First-principles data

According to PBEsol, Hf2N2Se (space group Immm) has a hole mass (harmonic mean over directions) of 0.277 m_e, a shear modulus (Hill average) of 62.60 GPa, a Young's modulus (Hill average) of 162.4 GPa, a Poisson's ratio (Hill average) of 0.297 and a longitudinal speed of sound in a polycrystal of 4.922 km/s. At the r2SCAN level, Ag2Ga2S3O (space group C2) (remark: doubtful) shows a hole mass (harmonic mean over directions) of 1.289 m_e. According to LDA, a sheet of ordered GaTe0.5S0.5 (space group P-3m1) (4L) has a hole mass (harmonic mean over directions) of 0.170 m_e. At the SCAN level, ordered Mg0.25Cd0.75Te (space group P-43m) shows a hole mass (harmonic mean over directions) of 0.256 m_e. At the WC level, Ag4In4Se5S3 (space group P1) shows a hole mass (harmonic mean over directions) of 0.157 m_e. According to PBEsol, indium disilicate (space group Fd-3m) has a hole mass (harmonic mean over directions) of 1.605 m_e, a shear modulus (Hill average) of 102.7 GPa, a Young's modulus (Hill average) of 270.7 GPa, an elastic constant C11 of 438.0 GPa, an elastic constant C12 of 152.7 GPa and an elastic constant C44 of 82.25 GPa. At the r2SCAN+D3(BJ) level, Bi4Sb2Se4Te5 (space group Cm) shows a hole mass (harmonic mean over directions) of 0.231 m_e. According to rVV10, AuInTe2 (gold indium telluride) (space group Pccm) (remark: doubtful: the gap is so narrow that the bands may be inverted) has a hole mass (harmonic mean over directions) of 0.358 m_e. At the MGGAC level, BiAs5Sb2Se4Te8 (space group Pm) shows a hole mass (harmonic mean over directions) of 0.272 m_e. At the PBEsol level, ZnHfO3 (zinc hafnium oxide) (space group R-3) (remark: doubtful) shows a hole mass (harmonic mean over directions) of 1.607 m_e. According to HSE06+D3, ScSCl (space group Pmmn) (remark: doubtful) has a hole mass (harmonic mean over directions) of 0.636 m_e. According to PBEsol, Ba2ScBiO2Te3 (space group Cm) (remark: doubtful) has a hole mass (harmonic mean over directions) of 0.960 m_e.